Relaxed structures from a DFT study of a Ge dangling bond (backed by two Si and one Ge) near the interface of SiO2 on relaxed Si0.25Ge0.75(001)

They can include metastable forms and reference structures, such as a clean host or a free molecule. Learned potentials proposed many of the starting structures, and made any amorphous part.

A reaction's end (FGe70H4O72Si66, net moment 1 μB), relaxed in r2SCAN:
213
Lattice="11.2212 0 0 0 11.2212 0 0.0683 0.5976 30.4881" pbc="T T T"
O 10.609 5.529 0.076
O 11.149 0.321 0.355
O 3.577 11.144 0.437
Ge 6.692 1.173 0.501
Ge 1.684 7.419 0.456
O 5.366 9.308 0.477
Si 4.807 4.806 0.718
Si 6.683 6.382 0.714
Si 0.969 1.496 0.833
Si 10.092 10.378 0.826
Si 9.646 4.49 0.873
Si 5.896 8.369 1.716
Si 2.773 0.387 1.822
Ge 5.698 2.935 1.931
Ge 2.92 5.815 1.855
Ge 0.122 8.645 1.939
Ge 8.36 0.189 2.035
Ge 11.049 3.042 2.12
Ge 8.33 5.759 2.301
Ge 4.201 1.602 3.325
Ge 1.48 4.406 3.32
Ge 4.319 7.255 3.275
Ge 7.072 9.813 3.318
Ge 1.606 10.02 3.301
Ge 9.891 7.271 3.402
Ge 9.727 1.589 3.524
Ge 7.049 4.193 3.577
Ge 0.07 0.132 4.736
Si 2.86 3.009 4.744
Si 2.945 8.621 4.731
Ge 5.618 11.305 4.679
Ge 5.601 5.742 4.778
Ge 0.063 5.788 4.76
Si 8.513 8.61 4.812
Si 8.465 2.941 4.984
Ge 1.475 1.592 6.118
Ge 1.509 7.222 6.109
Ge 7.102 7.161 6.127
Si 4.266 9.968 6.14
Ge 7.028 1.485 6.18
Si 4.212 4.361 6.162
Si 9.901 4.379 6.18
Si 9.893 9.975 6.16
Ge 2.89 0.155 7.527
Ge 0.071 2.987 7.546
Ge 5.628 2.958 7.543
Ge 2.862 5.775 7.548
Ge 0.072 8.594 7.547
Ge 5.677 8.592 7.517
Ge 8.508 5.757 7.556
Ge 8.504 11.345 7.565
Ge 4.251 1.57 8.996
Ge 9.892 1.578 8.967
Ge 7.108 4.325 8.964
Ge 1.482 4.356 8.984
Ge 4.275 7.196 8.954
Ge 9.883 7.182 8.982
Ge 7.099 9.944 8.977
Ge 1.506 9.97 8.983
Ge 5.676 5.756 10.343
Si 2.891 2.993 10.372
Si 8.526 2.961 10.367
Ge 0.051 5.738 10.39
Si 2.917 8.585 10.374
Si 8.487 8.574 10.36
Ge 0.08 11.384 10.382
Ge 5.69 11.367 10.386
Si 4.28 4.366 11.713
Ge 1.522 7.152 11.74
Si 4.296 9.958 11.749
Si 9.869 9.951 11.681
Ge 1.52 1.609 11.778
Ge 7.149 1.574 11.77
Si 9.876 4.324 11.761
Ge 7.086 7.182 11.752
Ge 0.034 8.572 13.038
Ge 5.704 3.042 13.102
Ge 8.484 5.726 13.124
Ge 8.549 11.309 13.147
Ge 2.966 11.388 13.138
Ge 0.082 3.007 13.197
Ge 2.934 5.72 13.167
Ge 5.654 8.573 13.187
Ge 1.458 9.956 14.41
Ge 9.909 7.129 14.486
Ge 9.92 1.538 14.569
Ge 4.413 1.611 14.551
Ge 7.033 4.444 14.622
Ge 4.228 7.182 14.646
Ge 7.16 9.894 14.599
Ge 1.569 4.332 14.667
Si 8.443 2.933 15.837
Si 2.748 8.607 15.913
Si 2.971 2.872 16.029
Ge 0.204 5.926 15.984
Si 8.583 8.479 15.956
Ge 0.169 11.352 15.951
Ge 5.831 11.385 15.977
Ge 5.648 5.885 16.154
Ge 3.851 10.394 17.005
Si 2.129 0.887 17.13
Ge 10.016 4.256 17.078
Si 10.367 9.53 17.096
Si 7.246 1.59 17.336
Si 0.912 7.891 17.26
Si 4.289 4.322 17.401
Si 7.194 7.257 17.489
F 11.237 3.041 17.577
O 8.441 0.924 18.274
O 7.897 6.115 18.434
O 3.267 5.11 18.475
O 6.576 8.404 18.506
H 4.078 10.036 18.469
Si 5.652 2.792 18.594
O 9.929 9.963 18.629
O 2.034 0.821 18.792
O 1.047 7.769 18.918
O 4.503 1.792 19.222
H 9.525 4.342 19.352
Si 9.018 11.088 19.353
O 0.814 5.291 19.572
Si 2.298 4.676 19.708
Si 8.851 5.613 19.654
Si 2.984 1.686 19.779
O 2.228 3.096 19.822
O 6.546 3.431 19.804
O 9.941 6.787 19.902
Si 0.337 6.787 19.994
Si 6.673 9.126 19.957
O 7.711 10.359 19.986
O 9.951 0.615 20.465
O 5.214 9.666 20.45
O 7.988 5.275 20.982
O 5.378 5.413 21.017
Si 6.628 4.407 21.087
O 2.813 5.207 21.139
O 7.146 8.025 21.062
O 3.124 1.126 21.273
O 3.883 7.561 21.291
O 0.736 7.182 21.507
Si 4.065 6.015 21.71
Si 4.388 9.035 21.709
Si 10.507 11.459 21.947
O 3.109 9.901 22.143
O 9.967 9.951 22.162
O 0.893 11.438 22.207
O 6.626 3.486 22.395
Si 2.503 11.387 22.399
Si 6.871 8.019 22.662
O 5.484 8.846 22.914
O 9.844 1.237 23.025
Si 0.476 6.912 23.076
O 6.75 6.511 23.218
O 10.983 5.486 23.349
O 4.099 5.823 23.311
O 8.081 8.682 23.459
Si 9.609 9.148 23.507
O 10.685 7.988 23.698
O 3.02 0.628 23.864
Si 6.474 3.057 23.938
O 1.855 7.015 23.899
O 5.101 2.246 24.132
O 7.645 2.014 24.318
Si 9.257 1.962 24.339
O 9.777 3.468 24.325
Si 3.148 6.297 24.531
Si 10.088 5.003 24.61
Si 7.122 5.935 24.691
O 6.53 4.426 24.824
O 8.73 5.864 24.798
O 9.685 10.091 24.777
Si 4.007 1.364 24.92
O 2.764 4.987 25.377
O 3.916 7.363 25.465
O 9.733 1.24 25.711
O 3.11 2.402 25.766
O 6.51 6.981 25.781
O 10.935 5.136 25.974
Si 10.197 10.941 26.009
O 4.725 11.559 25.964
O 0.591 10.853 26.137
Si 3.189 3.859 26.44
Si 5.155 7.574 26.484
O 5.176 9.14 26.911
O 4.646 4.158 27.071
Si 4.48 10.576 27.242
O 9.556 10.303 27.355
O 2.872 10.451 27.408
Si 1.395 11.06 27.533
Si 10.713 5.1 27.566
O 2.18 3.877 27.676
O 4.954 6.683 27.821
O 1.305 1.404 27.88
O 9.209 5.604 27.919
O 10.928 3.593 28.162
Si 5.222 5.13 28.222
O 0.562 6.139 28.216
O 6.793 4.755 28.323
Si 1.159 2.903 28.432
Si 10.268 9.759 28.702
O 0.607 10.231 28.68
O 5.036 11.169 28.663
O 10.309 8.162 28.896
Si 8.062 5.438 29.044
Si 0.177 7.088 29.479
H 7.45 2.311 29.743
O 4.523 4.91 29.663
O 7.528 6.838 29.715
O 9.471 10.411 29.941
O 1.545 2.892 29.992
O 8.67 4.485 30.228
Si 5.103 11.348 30.296
H 2.757 9.037 30.411

A reaction's end (FGe70H4O72Si66, net moment 1 μB), relaxed in r2SCAN:
213
Lattice="11.2212 0 0 0 11.2212 0 0.0683 0.5976 30.4881" pbc="T T T"
O 10.585 5.559 0.11
O 11.142 0.317 0.354
O 3.577 11.124 0.442
Ge 6.678 1.173 0.501
Ge 1.677 7.423 0.484
O 5.376 9.299 0.459
Si 4.8 4.82 0.711
Si 6.685 6.38 0.723
Si 0.974 1.486 0.814
Si 10.086 10.373 0.823
Si 9.641 4.492 0.892
Si 5.886 8.37 1.714
Si 2.765 0.375 1.82
Ge 5.673 2.936 1.926
Ge 2.911 5.812 1.869
Ge 8.347 0.186 2.03
Ge 0.102 8.644 1.957
Ge 11.053 3.034 2.111
Ge 8.314 5.748 2.321
Ge 4.178 1.602 3.327
Ge 1.461 4.405 3.33
Ge 4.303 7.261 3.282
Ge 7.051 9.818 3.32
Ge 1.585 10.023 3.312
Ge 9.866 7.27 3.417
Ge 9.713 1.592 3.518
Ge 7.016 4.19 3.586
Ge 0.04 0.132 4.745
Si 2.918 8.619 4.741
Ge 5.591 11.303 4.686
Si 2.832 3.003 4.753
Ge 5.572 5.742 4.788
Ge 0.034 5.782 4.774
Si 8.481 8.609 4.821
Si 8.439 2.937 4.987
Ge 1.44 1.592 6.129
Ge 1.477 7.219 6.12
Ge 7.066 7.165 6.139
Ge 6.999 1.483 6.187
Si 4.179 4.359 6.171
Si 9.863 4.378 6.198
Si 4.233 9.969 6.152
Si 9.859 9.975 6.169
Ge 2.849 0.153 7.541
Ge 5.636 8.589 7.536
Ge 0.031 2.98 7.564
Ge 5.591 2.955 7.55
Ge 2.823 5.768 7.561
Ge 8.462 5.761 7.574
Ge 0.032 8.589 7.557
Ge 8.465 11.339 7.578
Ge 4.207 1.572 9.008
Ge 9.844 1.571 8.988
Ge 7.053 4.328 8.979
Ge 1.44 4.354 9.001
Ge 4.226 7.191 8.972
Ge 9.835 7.19 9.001
Ge 7.054 9.945 8.996
Ge 1.457 9.968 8.995
Si 2.844 2.987 10.394
Si 8.471 2.963 10.377
Ge 5.612 5.746 10.371
Ge 11.217 5.732 10.4
Si 2.86 8.58 10.387
Si 8.437 8.58 10.389
Ge 0.026 11.37 10.408
Ge 5.638 11.369 10.401
Si 9.807 9.957 11.732
Ge 1.466 1.601 11.793
Ge 7.084 1.592 11.783
Si 9.823 4.318 11.774
Si 4.212 4.361 11.76
Ge 1.453 7.152 11.751
Ge 7.031 7.174 11.764
Si 4.24 9.955 11.757
Ge 8.425 5.713 13.137
Ge 11.184 8.542 13.078
Ge 5.653 3.045 13.151
Ge 11.244 2.995 13.212
Ge 2.827 5.71 13.197
Ge 5.592 8.565 13.187
Ge 2.906 11.377 13.153
Ge 8.485 11.357 13.176
Ge 1.39 9.947 14.421
Ge 9.832 7.086 14.539
Ge 4.34 1.601 14.576
Ge 9.85 1.581 14.628
Ge 4.145 7.175 14.63
Ge 7.088 9.916 14.578
Ge 1.45 4.331 14.717
Ge 7.003 4.449 14.672
Si 8.512 8.519 15.929
Si 2.667 8.58 15.914
Si 2.885 2.868 16.044
Si 8.437 3 15.974
Ge 0.082 11.33 15.961
Ge 5.757 11.363 15.997
Ge 11.241 5.804 16.123
Ge 5.579 5.913 16.136
Ge 3.767 10.362 17.025
Si 2.039 0.856 17.127
Si 10.316 9.488 17.118
Si 7.226 1.545 17.337
Si 0.845 7.805 17.253
Si 4.274 4.297 17.376
Si 7.05 7.403 17.43
Ge 9.876 4.228 17.456
O 8.432 0.874 18.26
O 7.714 6.326 18.442
O 6.462 8.575 18.44
Si 5.557 2.658 18.546
O 3.306 5.123 18.477
H 3.96 10.005 18.495
O 9.882 9.904 18.656
O 1.87 0.811 18.79
O 1.057 7.631 18.9
O 4.395 1.563 18.951
Si 8.86 5.506 19.227
Si 9.008 11.066 19.373
Si 2.965 1.573 19.711
O 0.897 5.155 19.705
O 2.367 3.054 19.82
Si 2.439 4.636 19.752
O 9.962 6.575 19.784
O 6.196 3.164 19.946
Si 6.632 9.171 19.943
Si 0.337 6.673 19.984
O 7.693 10.382 20.036
O 9.965 0.599 20.45
O 8.143 4.82 20.511
O 5.193 9.71 20.492
H 0.058 3.844 20.614
Si 6.704 4.264 20.998
O 5.591 5.439 21.04
O 7.123 8.011 20.984
O 3.218 1.002 21.183
F 10.807 3.255 21.166
O 3.003 5.148 21.159
O 3.976 7.527 21.29
O 0.69 7.138 21.48
Si 4.243 5.994 21.718
Si 4.418 9.014 21.745
Si 10.566 11.492 21.928
O 3.119 9.844 22.208
O 10.107 9.957 22.153
O 0.957 11.504 22.173
O 6.842 3.517 22.408
Si 2.559 11.366 22.376
Si 6.939 8.01 22.599
O 5.546 8.812 22.92
O 9.872 1.214 23.033
Si 0.525 6.903 23.071
O 6.898 6.498 23.16
O 4.236 5.825 23.325
O 8.166 8.699 23.338
O 11.057 5.482 23.39
Si 9.689 9.155 23.476
O 10.761 7.994 23.71
O 3.1 0.663 23.811
O 1.954 7.015 23.802
Si 6.568 3.074 23.93
O 5.181 2.268 24.079
O 7.709 2.022 24.37
Si 9.321 1.957 24.351
O 9.856 3.457 24.358
Si 3.223 6.31 24.496
Si 10.152 4.994 24.637
Si 7.192 5.946 24.66
O 6.579 4.447 24.813
O 8.795 5.857 24.818
O 9.687 10.068 24.773
Si 4.077 1.399 24.876
O 2.795 5.021 25.354
O 3.954 7.392 25.442
O 9.804 1.221 25.714
O 3.171 2.441 25.706
O 6.554 7.015 25.713
O 4.763 11.594 25.946
O 10.985 5.144 26.008
Si 10.231 10.913 25.995
O 0.625 10.794 26.115
Si 3.215 3.883 26.411
Si 5.21 7.604 26.441
O 5.231 9.171 26.87
O 4.66 4.193 27.061
Si 4.516 10.595 27.213
O 9.588 10.291 27.348
O 2.91 10.441 27.376
Si 1.428 11.037 27.506
O 2.191 3.861 27.636
Si 10.738 5.084 27.593
O 1.334 1.388 27.826
O 5.024 6.717 27.784
O 9.234 5.593 27.94
O 10.946 3.566 28.165
Si 5.246 5.164 28.207
O 6.807 4.757 28.33
O 0.587 6.104 28.273
Si 1.183 2.879 28.401
Si 10.302 9.754 28.694
O 0.641 10.23 28.672
O 5.046 11.177 28.651
O 10.34 8.157 28.882
Si 8.077 5.435 29.056
Si 0.185 7.084 29.504
O 4.523 4.967 29.642
H 7.436 2.32 29.747
O 7.538 6.834 29.728
O 9.492 10.398 29.931
O 1.571 2.852 29.963
O 8.676 4.48 30.242
Si 5.103 11.343 30.287
H 2.754 9.045 30.457

A reaction's end (FGe70H4O72Si66, net moment 1 μB), relaxed in r2SCAN:
213
Lattice="11.2212 0 0 0 11.2212 0 0.0683 0.5976 30.4881" pbc="T T T"
O 10.583 5.561 0.089
O 11.147 0.317 0.355
O 3.583 11.124 0.445
Ge 6.683 1.176 0.499
Ge 1.675 7.42 0.468
O 5.383 9.301 0.456
Si 4.804 4.822 0.714
Si 6.692 6.382 0.72
Si 0.981 1.486 0.814
Si 10.091 10.373 0.823
Si 9.648 4.495 0.885
Si 5.893 8.373 1.713
Si 2.772 0.378 1.822
Ge 5.681 2.939 1.928
Ge 2.914 5.82 1.866
Ge 8.352 0.191 2.029
Ge 0.11 8.644 1.953
Ge 11.062 3.04 2.106
Ge 8.323 5.752 2.318
Ge 4.184 1.608 3.328
Ge 1.466 4.412 3.329
Ge 4.307 7.269 3.28
Ge 7.056 9.825 3.319
Ge 1.59 10.027 3.312
Ge 9.871 7.276 3.416
Ge 9.719 1.601 3.516
Ge 7.024 4.197 3.587
Ge 0.047 0.14 4.744
Si 2.925 8.627 4.744
Ge 5.597 11.311 4.687
Si 2.839 3.012 4.753
Ge 0.04 5.791 4.774
Ge 5.579 5.751 4.788
Si 8.488 8.618 4.82
Si 8.448 2.945 4.989
Ge 1.447 1.602 6.131
Ge 1.483 7.228 6.122
Ge 7.072 7.176 6.141
Ge 7.005 1.492 6.189
Si 4.185 4.369 6.171
Si 9.871 4.389 6.203
Si 4.239 9.979 6.156
Si 9.864 9.985 6.169
Ge 2.857 0.165 7.545
Ge 5.644 8.602 7.539
Ge 0.043 2.994 7.568
Ge 5.598 2.966 7.552
Ge 2.83 5.778 7.562
Ge 8.469 5.775 7.578
Ge 0.038 8.6 7.557
Ge 8.47 11.349 7.58
Ge 4.215 1.585 9.015
Ge 9.846 1.588 8.983
Ge 7.058 4.342 8.982
Ge 1.453 4.368 9.011
Ge 4.233 7.203 8.973
Ge 9.842 7.204 9.008
Ge 1.461 9.98 8.995
Ge 7.061 9.958 9.004
Si 2.86 3.004 10.408
Si 8.478 2.98 10.379
Ge 11.224 5.744 10.408
Ge 5.618 5.761 10.375
Si 2.867 8.594 10.386
Si 8.445 8.594 10.399
Ge 0.031 11.392 10.399
Ge 5.649 11.386 10.411
Si 9.811 9.991 11.73
Ge 1.465 1.617 11.792
Ge 7.094 1.617 11.794
Si 9.828 4.33 11.783
Si 4.232 4.375 11.78
Ge 1.461 7.164 11.757
Ge 7.043 7.177 11.772
Si 4.245 9.966 11.757
Ge 11.2 8.584 13.061
Ge 2.907 11.397 13.142
Ge 11.242 3.003 13.224
Ge 5.686 3.075 13.182
Ge 2.833 5.727 13.211
Ge 8.438 5.723 13.156
Ge 5.601 8.574 13.181
Ge 8.497 11.39 13.188
Ge 1.398 9.974 14.425
Ge 9.852 7.124 14.524
Ge 4.333 1.621 14.557
Ge 4.162 7.187 14.638
Ge 7.09 9.938 14.56
Ge 9.859 1.603 14.67
Ge 1.448 4.326 14.738
Ge 7.043 4.464 14.735
Si 8.516 8.55 15.907
Si 2.687 8.607 15.9
Ge 0.095 11.342 15.988
Ge 5.734 11.377 15.955
Si 2.897 2.871 16.057
Si 8.45 2.991 16.059
Ge 0.07 5.903 16.075
Ge 5.581 5.926 16.161
Ge 3.791 10.373 17.02
Si 2.065 0.855 17.142
Si 10.32 9.484 17.116
Si 7.209 1.461 17.328
Si 0.875 7.867 17.256
Si 4.3 4.279 17.392
Si 7.078 7.417 17.414
H 11.192 3.374 17.862
Ge 9.729 3.822 17.969
O 8.37 0.564 18.095
O 7.82 6.327 18.352
O 3.345 5.047 18.534
O 6.492 8.558 18.457
H 4.017 10.018 18.485
Si 5.611 2.663 18.561
O 9.905 9.797 18.681
O 1.915 0.789 18.801
O 1.099 7.744 18.901
O 4.404 1.66 19.059
F 9.151 2.714 19.261
Si 8.906 5.62 19.307
Si 9.008 10.975 19.349
O 0.917 5.269 19.646
Si 2.944 1.608 19.751
O 2.235 3.043 19.85
Si 2.386 4.624 19.774
O 9.999 6.722 19.778
O 6.32 3.286 19.871
Si 0.383 6.764 19.977
Si 6.639 9.143 19.965
O 7.713 10.339 20.096
O 9.991 0.511 20.41
O 5.192 9.676 20.495
O 8.138 5.044 20.619
Si 6.727 4.345 21.003
O 5.549 5.453 21.049
O 7.114 7.972 21
O 3.185 1.026 21.222
O 2.967 5.101 21.194
O 3.913 7.512 21.281
O 0.718 7.188 21.496
Si 4.193 5.983 21.724
Si 4.396 8.986 21.739
Si 10.551 11.426 21.904
O 3.117 9.84 22.207
O 10.067 9.91 22.163
O 0.937 11.447 22.179
O 6.831 3.529 22.382
Si 2.542 11.351 22.391
Si 6.916 7.973 22.612
O 5.515 8.762 22.919
O 9.87 1.209 22.969
Si 0.519 6.91 23.074
O 6.885 6.462 23.17
O 4.212 5.839 23.334
O 11.055 5.476 23.368
O 8.126 8.675 23.373
Si 9.653 9.124 23.496
O 10.727 7.966 23.732
O 3.075 0.644 23.833
O 1.931 7.026 23.837
Si 6.562 3.057 23.897
O 5.178 2.241 24.047
Si 9.32 1.943 24.296
O 7.708 2.002 24.318
O 9.853 3.446 24.288
Si 3.207 6.317 24.511
Si 10.148 4.976 24.613
Si 7.183 5.913 24.668
O 6.574 4.412 24.811
O 8.788 5.83 24.818
O 9.669 10.059 24.777
Si 4.078 1.389 24.869
O 2.783 5.021 25.361
O 3.944 7.389 25.464
O 9.815 1.224 25.664
O 3.19 2.444 25.703
O 6.544 6.983 25.722
O 4.771 11.592 25.941
O 10.975 5.099 25.991
Si 10.23 10.918 25.982
O 0.624 10.791 26.103
Si 3.218 3.884 26.411
Si 5.21 7.597 26.45
O 5.241 9.168 26.868
O 4.66 4.206 27.062
Si 4.521 10.592 27.207
O 9.588 10.321 27.347
O 2.913 10.438 27.362
Si 1.431 11.034 27.492
O 2.195 3.854 27.636
Si 10.734 5.072 27.58
O 1.335 1.384 27.814
O 5.026 6.724 27.804
O 9.231 5.582 27.932
O 10.949 3.561 28.169
Si 5.245 5.167 28.215
O 0.578 6.106 28.246
O 6.805 4.755 28.336
Si 1.187 2.872 28.398
O 5.044 11.175 28.648
Si 10.303 9.763 28.685
O 0.645 10.231 28.662
O 10.339 8.163 28.86
Si 8.079 5.432 29.054
Si 0.181 7.085 29.481
O 4.522 4.963 29.649
H 7.441 2.323 29.745
O 7.546 6.834 29.726
O 9.499 10.397 29.93
O 1.58 2.842 29.958
O 8.678 4.479 30.242
Si 5.107 11.344 30.284
H 2.752 9.041 30.435

A reaction's end (FGe70H4O72Si66, net moment 1 μB), relaxed in HSE06:
213
Lattice="11.2212 0 0 0 11.2212 0 0.0683 0.5976 30.4881" pbc="T T T"
O 10.571 5.569 0.126
O 11.141 0.308 0.375
Ge 6.681 1.167 0.501
Ge 1.674 7.416 0.493
O 5.379 9.292 0.465
O 3.586 11.114 0.459
Si 4.802 4.825 0.73
Si 6.686 6.377 0.746
Si 0.973 1.479 0.811
Si 10.088 10.363 0.835
Si 9.636 4.494 0.906
Si 5.886 8.368 1.723
Si 2.765 0.375 1.823
Ge 5.676 2.93 1.927
Ge 2.91 5.813 1.883
Ge 8.346 0.183 2.034
Ge 0.107 8.638 1.969
Ge 11.06 3.034 2.112
Ge 8.316 5.748 2.342
Ge 4.176 1.605 3.331
Ge 1.464 4.402 3.338
Ge 4.302 7.265 3.289
Ge 7.053 9.815 3.327
Ge 1.587 10.025 3.318
Ge 9.869 7.272 3.43
Ge 9.713 1.592 3.518
Ge 7.013 4.182 3.593
Ge 0.04 0.133 4.746
Si 2.92 8.623 4.748
Ge 5.59 11.303 4.686
Si 2.834 3.004 4.761
Ge 5.572 5.742 4.789
Ge 0.035 5.78 4.78
Si 8.482 8.61 4.83
Si 8.442 2.935 4.992
Ge 1.441 1.591 6.133
Ge 1.479 7.221 6.123
Ge 7.066 7.163 6.142
Ge 6.999 1.481 6.189
Si 4.18 4.361 6.174
Si 9.864 4.377 6.201
Si 4.234 9.972 6.156
Si 9.861 9.978 6.171
Ge 2.85 0.154 7.543
Ge 5.593 2.957 7.55
Ge 5.637 8.59 7.536
Ge 0.032 2.98 7.566
Ge 2.825 5.769 7.563
Ge 8.463 5.76 7.576
Ge 0.033 8.591 7.558
Ge 8.467 11.34 7.58
Ge 4.208 1.575 9.009
Ge 9.845 1.573 8.989
Ge 7.054 4.328 8.981
Ge 1.442 4.355 9.002
Ge 4.227 7.194 8.973
Ge 9.835 7.192 9.002
Ge 7.056 9.945 8.997
Ge 1.458 9.969 8.998
Si 2.846 2.99 10.395
Si 8.473 2.965 10.377
Ge 5.614 5.749 10.37
Ge 11.219 5.735 10.399
Si 2.862 8.582 10.388
Si 8.438 8.581 10.39
Ge 0.029 11.373 10.408
Ge 5.64 11.37 10.399
Si 9.809 9.958 11.728
Ge 1.468 1.603 11.795
Ge 7.085 1.594 11.78
Si 9.824 4.321 11.77
Si 4.213 4.364 11.757
Ge 1.456 7.154 11.751
Ge 7.031 7.176 11.766
Si 4.241 9.957 11.754
Ge 5.654 3.047 13.144
Ge 8.428 5.715 13.134
Ge 11.184 8.545 13.074
Ge 11.244 3.001 13.209
Ge 2.83 5.712 13.195
Ge 5.59 8.568 13.187
Ge 2.91 11.378 13.151
Ge 8.487 11.358 13.171
Ge 1.394 9.948 14.418
Ge 9.833 7.092 14.536
Ge 4.344 1.603 14.572
Ge 9.849 1.583 14.623
Ge 4.143 7.18 14.632
Ge 7.091 9.92 14.574
Ge 1.451 4.337 14.713
Ge 7.004 4.448 14.666
Si 8.514 8.524 15.925
Si 2.662 8.585 15.916
Ge 0.088 11.337 15.949
Si 2.886 2.871 16.03
Si 8.434 2.997 15.968
Ge 5.761 11.369 15.993
Ge 11.242 5.812 16.113
Ge 5.585 5.912 16.128
Ge 3.768 10.371 17.019
Si 2.045 0.865 17.113
Si 10.318 9.5 17.108
Si 7.225 1.551 17.34
Si 0.836 7.813 17.252
Ge 9.883 4.225 17.441
Si 4.274 4.295 17.358
Si 7.057 7.401 17.423
O 8.421 0.892 18.278
O 7.738 6.323 18.417
O 6.466 8.561 18.439
Si 5.546 2.66 18.534
O 3.311 5.123 18.456
H 3.962 10.011 18.489
O 9.884 9.929 18.638
O 1.866 0.832 18.773
O 4.387 1.562 18.929
O 1.037 7.632 18.898
Si 8.863 5.494 19.216
Si 9.006 11.072 19.373
Si 2.964 1.58 19.697
Si 2.452 4.644 19.735
O 0.909 5.156 19.69
O 2.383 3.066 19.812
O 9.962 6.549 19.791
O 6.157 3.175 19.939
Si 6.635 9.165 19.936
Si 0.334 6.665 19.982
O 7.698 10.371 20.022
O 9.959 0.59 20.462
O 8.127 4.802 20.482
O 5.197 9.708 20.475
H 0.063 3.856 20.57
Si 6.694 4.257 20.989
O 7.12 8.016 20.985
F 10.778 3.271 21.088
O 3.016 5.165 21.135
O 5.597 5.442 21.061
O 3.213 1.011 21.168
O 3.989 7.537 21.299
O 0.683 7.116 21.483
Si 4.245 6.003 21.72
Si 4.427 9.028 21.737
Si 10.574 11.496 21.934
O 3.131 9.86 22.197
O 10.127 9.964 22.175
O 0.965 11.512 22.167
O 6.846 3.501 22.39
Si 2.565 11.378 22.366
Si 6.938 8.028 22.598
O 5.554 8.841 22.911
O 9.89 1.218 23.042
Si 0.515 6.891 23.074
O 6.889 6.524 23.168
O 4.213 5.827 23.323
O 8.167 8.717 23.326
O 11.046 5.474 23.4
Si 9.69 9.154 23.482
O 10.748 7.981 23.703
O 3.105 0.674 23.801
O 1.937 7.008 23.814
Si 6.574 3.068 23.915
O 5.205 2.238 24.068
O 7.728 2.041 24.363
Si 9.336 1.954 24.36
O 9.895 3.442 24.396
Si 3.212 6.311 24.5
Si 10.148 4.989 24.65
Si 7.178 5.943 24.655
O 6.557 4.447 24.785
O 8.777 5.829 24.811
O 9.682 10.041 24.793
Si 4.088 1.395 24.869
O 2.801 5.025 25.366
O 3.949 7.391 25.441
O 9.793 1.199 25.718
O 3.201 2.453 25.693
O 6.544 7.003 25.716
O 4.752 11.587 25.947
O 10.966 5.175 26.022
Si 10.222 10.895 26.006
O 0.615 10.777 26.12
Si 3.223 3.884 26.416
Si 5.204 7.602 26.44
O 5.225 9.167 26.867
O 4.655 4.199 27.086
Si 4.509 10.589 27.215
O 9.582 10.285 27.362
O 2.904 10.435 27.376
Si 1.423 11.027 27.503
O 2.187 3.843 27.628
Si 10.729 5.082 27.605
O 1.328 1.378 27.81
O 5.021 6.721 27.785
O 9.228 5.585 27.965
O 10.942 3.557 28.147
Si 5.242 5.175 28.224
O 0.58 6.088 28.297
Si 1.175 2.865 28.388
O 6.8 4.762 28.353
Si 10.304 9.749 28.702
O 0.639 10.229 28.675
O 5.037 11.164 28.656
O 10.349 8.153 28.881
Si 8.07 5.434 29.078
Si 0.178 7.077 29.516
H 7.437 2.316 29.745
O 4.522 4.993 29.659
O 7.534 6.829 29.753
O 1.554 2.832 29.949
O 9.501 10.385 29.943
O 8.669 4.479 30.262
Si 5.103 11.331 30.291
H 2.747 9.032 30.444
